When Mn2Ni2PdCu (I4/mmm) (I4/mmm order with 67% unlike pairs) is calculated with PET-OMat-S (machine-learned potential), the formation energy is -0.06 eV/atom.